Computed values

When an S vacancy with added N near the interface of amorphous SiO2 on monolayer MoS2 (1.5 Å into the monolayer MoS2 from interface 1) is calculated with r²SCAN+rVV10 (remark: one site in one model; shallow levels aren't counted), the stable charge state with the Fermi level at the VBM of monolayer MoS2 is 0.00 e and the energetically most favourable defect charge with the Fermi level at the CB edge of a single MoS2 layer is -1 e.
When an S vacancy with added NH near the interface of amorphous HfO2 on monolayer MoS2 (1.5 Å into the monolayer MoS2 from interface 1) is calculated with r²SCAN+rVV10 (remark: one site in one model; shallow levels aren't counted; the passivant doesn't stay bonded at the defect; includes a wider rearrangement of the stack), the stable charge state with the Fermi level at the VBM of monolayer MoS2 is 2 e and the energetically most favourable defect charge with the Fermi level at the CB edge of a single MoS2 layer is 0.00 e.